r2SCAN+rVV10 run on amorphous SiO2 with one OH group per six Si atoms (Si36O75H6 model), one N2 molecule, transition-state structure in the ring of 10 Si and 10 O forming one cell's limiting constriction, whose centre lies 2.31 Å from the nearest atom of the undistorted network, shortest contact 2.62 Å from guest N to host O (remark: the glass is a bond-switching model; the top is approximate, as no saddle converged) finished: ω_harm of the guest (highest mode, fixed host) = 2490 cm⁻¹, 2nd largest harmonic wavenumber of the guest species with the host immobilized = 260 cm⁻¹, 3rd highest harmonic normal-mode frequency of the gas species with the glass network fixed = 240 cm⁻¹, harmonic vibrational frequency of the guest's 4th highest mode with the glass atoms frozen = 120 cm⁻¹, harmonic vibrational frequency of the guest's 5th highest mode with the glass atoms frozen = 90 cm⁻¹
r2SCAN+rVV10 run on SiMe3(NMe2) adsorbed on amorphous Al2O3 with 7.2 OH per nm², molecular adsorption, coverage 0.90 nm⁻² (remark: not checked against measurements; one small patch, and a learned potential made the glass; the surface is metastable, as it has a lower form) finished: adsorption energy E_ads (negative = exothermic) = -1.18 eV
HSE06-D3(BJ)//r2SCAN+rVV10 run on α-cristobalite SiO2(101) surface with 4.9 single silanols/nm², etch step (*O)3SiBr + HCl(g) → (*O)3SiCl + HBr(g) (HCl replacing Br), supercell cross-section 1.63 nm² finished: calculated energy gap E_g of the thin slab with its surface states prior to the reaction = 7.19 eV, highest occupied orbital energy of the initial slab on the absolute vacuum scale = -8.63 eV, E_LUMO − E_vac of the slab before reaction = -1.44 eV, calculated electronic gap of the thin slab model at the TS geometry, counting surface states = 5.56 eV, calculated HOMO–LUMO gap of the thin slab after the step (including surface states, any gaseous product removed) = 7.70 eV, vacuum-referenced energy of the slab's highest occupied state after reaction and desorption of any volatile product = -9.12 eV
r2SCAN molecular dynamics run on AlN (P63mc), recoiling Al atom, wurtzite structure, bonded to 4 N, 192-atom cell at 0 K, kicked along [0.91 -0.22 -0.69 -1], 48° from pointing at a bonded neighbour, on a line that passes 0.9 Å from the N atom 4.3 Å ahead, one trajectory after a recoil of 42.8 eV finished: PE at 3.22 fs, referenced to the perfect lattice = 2.99 eV, PE at 5.17 fs, referenced to the perfect lattice = 6.17 eV, PE at 7.2 fs, referenced to the perfect lattice = 8.50 eV, PE at 10.81 fs, referenced to the perfect lattice = 11.87 eV, PE at 16.38 fs, referenced to the perfect lattice = 14.57 eV, PE at 23.72 fs, referenced to the perfect lattice = 22.91 eV
PBEsol ΔSCF on HSE06 geometries run on SiO2 film on the Si(001) substrate in model 4, Si atom (bonded to 5 O at 1.66 to 1.81 Å; 1.8 Å from the defect's centre; 3.9 Å into the amorphous SiO2 from the interface) at an O dangling bond (backed by one Si) (charge -1; 3.1 Å into the amorphous SiO2 from the interface) in a stack (remark: atoms' shifts narrowly missed their lab check; one small model of the interface; the frozen core made Si's shifts 12% too large in test molecules; includes this model's interface dipole) finished: ΔBE(Si 2p) vs. the interior mean of defect-free Si = 2.86 eV, initial-state component of the Si 2p binding-energy shift, referenced to the average peak position inside the pristine silicon = 0.76 eV, screening contribution to the Si 2p binding-energy shift with respect to the average inside the silicon without the defect = 2.10 eV
r2SCAN+rVV10 run on substitutional zirconium at the Hf site in the 180° polarization domain wall lying on (010) in Pca2_1 HfO2, Pbca-like wall, tetragonal mode reversed, polar layers in registry, charge state 0, defect at (0, 0, 0) in the nonpolar parent cell, one defect per 53 Å² of wall finished: min. Zr bond length (most stable DW site) = 2.04 angstrom, Bader charge of Zr at its most stable site at the domain wall = 2.69 e, shortest bond length of Zr in the energetically favored domain = 2.03 angstrom, Bader charge on Zr in the energetically favored domain = 2.69 e
r2SCAN-D4//ωB97X-D3(BJ) run on gaseous ZnMe(NC4H8), name: methyl(pyrrolidino)zinc (remark: not checked against measurements; the ion is at best metastable) finished: adiabatic electron affinity EA_ad = -0.15 eV, anion vertical electron detachment energy (VEDE) = 0.77 eV
LAK on r2SCAN geometries run on amorphous In-Ga-O with In:Ga = 1:2, O atom (bonded to 1 In and 2 Ga; 3.94 Å from the defect) at an O vacancy holding one H (charge -1; as H on metal; the missing O was bonded to 1 In and 3 Ga; nearest metals In at 2.0 Å, Ga at 2.1 Å, Ga at 2.2 Å, Ga at 2.4 Å and Ga at 3.2 Å) (remark: such values missed their lab check; a learned potential made the glass; metals trap two of the electrons, and in HSE06 such forms are almost never as stable as charge +1) finished: ¹⁷O quadrupole coupling constant (C_Q) = 2.98 MHz
RPBE run on F2 on a (2×2)-O overlayer at fcc hollows on Ir(111), θ_O = 1/4 ML, coverage 0.98 per nm², reacted: split into 2 × F (on Ir), 1 F-F bond opened finished: min. d(F–Ir), adsorbate F to surface Ir = 1.97 angstrom
DFT-r2SCAN run on Cu (Fm-3m), Cl-S pair (Cl on Cu's site and S on Cu's site), 108-site supercell (remark: this method missed its lab check on indium's pairs in Cu and Ag; the two sharing one site, which wasn't tried, may be lower; the interaction reaches far, so further shells and periodic images may matter) finished: binding energy of the lowest-energy configuration found (positive = attractive) = 0.494 eV
r2SCAN+rVV10//rev-vdW-DF2 run on MoSi2 (#139), (211)-oriented surface, outer planes as cut: Si/Mo/Si/Si at depths of 0.0/0.5/0.9/1.4 Å, axes: 3.2 × 3.2 × 7.9 Å (remark: not checked against measurements) finished: surface formation energy = 2.7 J m⁻²
LAK on r2SCAN geometries run on InAs (F-43m) with 6.25% of the In atoms replaced by Be (1.1×10²¹ cm⁻³), non-SOC calculation, ordered array of charge-neutral dopants, undoped r2SCAN+rVV10 cell parameters (remark: the same calculation in HSE06 missed its lab check) finished: band-filling shift of the absorption edge for as many holes in the rigid bands of the dopant-free host = 0.534 eV, optical effective mass m*_opt (undoped host, rigid bands, same hole concentration) = 0.516 mₑ, unscreened plasma energy of the undoped host in the rigid-band approximation at the same hole concentration = 1.72 eV
rev-vdW-DF2 with spin-orbit coupling run on 3-layer WS2 slab with the stacking sequence AbA BcB CaC, stacking order: bottom → top, anions: uppercase, doping: symmetric dual gate, carrier temperature: 300 K, geometry: fixed, step: top vacuum − bottom vacuum, each extrapolated to midway between the outermost atoms (remark: the same calculation in r2SCAN+rVV10 missed its lab check) finished: step in electrostatic potential with 3×10¹³ free holes per cm² = -62.6 mV, step in electrostatic potential with 1×10¹³ free holes per cm² = -99.2 mV, step in electrostatic potential with 0.3×10¹³ free holes per cm² = -114.5 mV, step in electrostatic potential with no mobile charge carriers = -121.5 mV, potential step at an electron density of 0.3×10¹³ cm⁻² = -106.4 mV, potential step at an electron density of 1×10¹³ cm⁻² = -76.9 mV
r2SCAN+rVV10 run on one Ag atom on defect-free freestanding single-layer GaSe, adsorption site, 64-atom periodic sheet finished: top filled electronic level, measured from the vacuum level on the side where the atom sits = -4.23 eV, E_LUMO vs. vacuum level on the side with the atom = -3.78 eV
LAK on r2SCAN geometries run on amorphous phase of InGaZnO4 (270 K/ps quench), In atom (neighbours O at 2.07, 2.07, 2.07, 2.18 and 2.25 Å; nearest metal Ga at 2.96 Å; 6.23 Å from the defect) at an O vacancy holding one H (charge 0; as H on metal; the missing O was bonded to 2 In and 2 Zn; nearest metals Zn at 1.7 Å, Zn at 1.7 Å, In at 2.7 Å, Ga at 3.0 Å and In at 3.2 Å) (remark: a learned potential made the glass; the structure isn't a minimum in HSE06; it may ionize in a larger cell; this form is never the stable one in HSE06) finished: l = 0 component of the spin population in the atom's PAW augmentation sphere = 0.002 electrons, on-site p spin magnetisation within the PAW radius = 0.001 electrons, d component of the site-projected spin magnetisation (PAW sphere) = 0.001 electrons
r2SCAN+rVV10 run on Sn(NMe2)4 adsorbed on hydroxylated monoclinic HfO2(-111), with 2.3 terminal OH, 2.3 bridging OH and 2.3 H2O per nm², coverage 0.76 per nm², intact (remark: not checked against measurements; at best metastable, as a reacted form is lower in r2SCAN+rVV10; a bond of the surface opens) finished: adsorption energy E_ads (negative = exothermic) = -1.61 eV
ωB97M-V/C-PCM//B3LYP-D4 run on Si-H scission by OH⁻ (aq., Si(GeH3)2(OH)-H cluster for SiGe), explicit solvation by 3 further H2O, 1 mol dm⁻³ etchant, by an associative mechanism (remark: this method missed its lab check) finished: ΔG(separated reactants → reactant complex) at 25 °C = -17.2 kJ mol⁻¹, Gibbs free energy of the first transition state (Si-O bond formation and 2 H transfers) relative to the separated reactants at 25 °C = 30.8 kJ mol⁻¹, Gibbs free energy of the first intermediate (adduct) relative to the separated reactants at 25 °C = -8.0 kJ mol⁻¹, relative free energy of TS2 at 25 °C (Si-H cleavage, separated reactants taken as zero) = 35.3 kJ mol⁻¹, free energy of intermediate 2, with the bond cleaved and a new group on the centre, relative to the isolated reactants at 25 °C = 16.3 kJ mol⁻¹, ΔG(separated reactants → product complex) at 25 °C = -90.5 kJ mol⁻¹
RPBE run on diffusion of the Ni self-interstitial along the Σ5 (210)[001] symmetric tilt grain boundary in fluorite NiSi2 (remark: not checked against measurements; a path might leave an antisite behind) finished: energy barrier to migration along [001] = 1.67 eV, energy barrier to migration along [1-20] = 1.67 eV, migration barrier along the easiest direction, referenced to bulk = 0.27 eV, migration barrier in the easiest direction minus the bulk's, plus the segregation energy = -2.03 eV
a collision-limit estimate on PBE0-D3(BJ) with Lindemann falloff run on gas-phase reaction ZrCpCl3 → ZrCpCl2 + Cl (remark: not checked against measurements) finished: log10 of the upper limit to the rate constant in s⁻¹ at 300 °C in 100 Pa of N2 = -25.0
RPBE//rev-vdW-DF2 run on SiIOC(CH3)(CHC(CH3)(O)) on CoSi2(111), Si termination (remark: the same calculation in rev-vdW-DF2 missed its lab check) finished: ΔE_f (references: CH4(g), H2O(g), SiH4(g), HI(g), H2(g)) = 5.35 eV
PBE0-D3(BJ)/SMD//B3LYP-D4 run on hydrolysis of Si(OSiH3)2F–OSiH3 (a cluster mimicking SiO2) at the Si–O bond promoted by NH3(aq), explicit solvation by 3 further H2O, 1 mol dm⁻³ etchant, by an associative mechanism (remark: this method missed its lab check) finished: free energy of activation ΔG_act (25 °C, max. rise from reactants or any prior minimum) = 61.1 kJ mol⁻¹, log10 k (Eyring, per bond, k in s⁻¹, 25 °C, 1 M etchant) = 2.1
r2SCAN-D4/SMD//B3LYP-D4 with no outer waters run on the aqueous conversion of [Ni(C3H6NO3)(H2O)4]⁺ (octahedral, triplet, ligand bound by 1 amine N and 1 carboxyl O, protonated at alcohol O) to [Ni(C3H6NO3)(H2O)3]⁺ (octahedral, triplet, ligand bound by 1 alcohol OH, 1 amine N and 1 carboxyl O, protonated at coordinated alcohol O), balanced by liquid water; ligand, in any protonation state: L-serinate (remark: not checked against measurements) finished: ΔG° at 25 °C = 0.4 kJ mol⁻¹
DFT-HSE06 run on O-site F dopant in amorphous InGaZnO (In/Ga/Zn = 1/1/2), mean for 3 sites with 2 indium and 1 zinc next to the defect anion, Fermi level at the bottom of the conduction band, ½F2 and ½O2 as references (remark: a learned potential made the glass; not checked against measurements) finished: defect formation energy E^f[X^q] for q = +1 = -0.69 eV
HSE06 at r2SCAN's lattice run on diamond cubic Si (Fd-3m), Te on Si's site next to interstitial H, charge +1, C3v symmetry finished: length of the H–Si bond at the defect center in a supercell of 64 lattice sites with single-k-point sampling = 1.531 angstrom
r2SCAN + Boltzmann transport with a constant mean free path run on LaCuAl3 (I4mm), r2SCAN structure (remark: this method missed its lab check) finished: 295 K Hall concentration (unsigned, from the mean Hall coefficient) = 1.47 ×10²² cm⁻³, Hall mobility per nanometre of carrier mean free path (T = 295 K) = 2.10 cm²/(V s)
HSE06 on r2SCAN geometries run on amorphous InGaZnO_x (In/Ga/Zn molar ratio 5/1/3), In atom (neighbours O at 2.06, 2.09, 2.13, 2.19 and 2.34 Å; nearest metal Zn at 3.13 Å; 4.54 Å from the defect) at an O vacancy (charge +1; the missing O was bonded to 2 In and 2 Zn; nearest metals Zn at 2.0 Å, Zn at 2.0 Å, In at 2.5 Å, In at 2.7 Å and Zn at 2.8 Å) (remark: a learned potential made the glass; it may ionize in a larger cell; this form is never the stable one in HSE06) finished: l = 0 component of the spin population in the atom's PAW augmentation sphere = 0.004 electrons, on-site p spin magnetisation within the PAW radius = 0.001 electrons, d component of the site-projected spin magnetisation (PAW sphere) = 0.001 electrons
RPBE run on ReAl6 (#63), O at an interstitial site (O_i) (remark: not checked against measurements) finished: E_f − E_f,min for O sites, Al-rich limit bounded by zero native defect formation energy = 0.00 eV, E_f − E_f,min for O sites, Re-rich limit bounded by zero native defect formation energy = 0.00 eV, formation energy above that of the most favorable O site, for chemical potentials at the middle of their allowed range = 0.00 eV
DFT-PBEsol run on Σ11 (113)[1-10] symmetric tilt grain boundary in diamond-cubic Ge (remark: not checked against measurements) finished: γ_GB = 0.345 J m⁻²
DFT-r2SCAN run on amorphous InGaZnO_x (In/Ga/Zn molar ratio 4/2/3), hydroxyl's O at interstitial H (charge +1) (remark: such values missed their lab check; a learned potential made the glass; some sites aren't minima in HSE06; some sites include a lasting rearrangement of the glass) finished: average magnitude of C_Q = e²qQ/h for ¹⁷O across 23 sites = 5.21 MHz, lower end of the range of ¹⁷O C_Q magnitudes across 23 sites = 3.26 MHz, highest absolute value of C_Q(¹⁷O) across 23 sites = 6.70 MHz, spread (1 s.d.) in the absolute value of the nuclear quadrupole coupling constant C_Q of ¹⁷O among 23 sites = 1.07 MHz, mean magnitude of the ¹⁷O quadrupolar coupling constant C_Q over the 6 sites coordinated by 2 In and 1 Zn = 4.79 MHz, size of the quadrupole coupling C_Q of ¹⁷O (mean over the 3 sites where it's bonded to 3 In) = 5.85 MHz
r2SCAN+rVV10 run on perovskite-phase LaInO3, sp. gr. Pnma, zero external stress (remark: not checked against measurements) finished: O-projected weight of the valence band edge = 0.83, In-projected weight of the valence band edge = 0.16, fractional contribution of indium to the conduction band edge = 0.58, fractional contribution of oxygen to the conduction band edge = 0.37, fractional contribution of lanthanum to the conduction band edge = 0.05
RPBE run on dangling bond on an N atom bonded to three Ga, near SiO2/polar-GaN interfaces, 0.9 Å into the GaN from interface 2, the N face, (000-1), of GaN against SiO2, total charge 0, reaction: N• + H2 → N-H + H (remark: one path at one site in one model; a higher saddle may be missing; not checked against measurements) finished: ΔE‡ (forward) = 1.36 eV, reverse energy barrier = 1.57 eV
r2SCAN + transition-state theory with a kT/h prefactor run on Ga3≡N• dangling bond near the Al2O3/GaN(0001) interface, 1.1 Å into the GaN from interface 2, the N face, (000-1), of GaN against Al2O3, total charge 0, reaction: among the atoms of N• + H2, a step that breaks N-H and forms N-H (remark: one path at one site in one model; a more direct path may be much lower; not checked against measurements) finished: log10(k_f/s⁻¹) with zero-point energy correction at 125 °C = 6.1, log10(k_f/s⁻¹) with zero-point energy correction at 400 °C = 9.1, decadic logarithm of the ZPVE-corrected rate constant of the reverse reaction in s⁻¹ at 125 °C = 6.1, decadic logarithm of the ZPVE-corrected rate constant of the reverse reaction in s⁻¹ at 400 °C = 9.1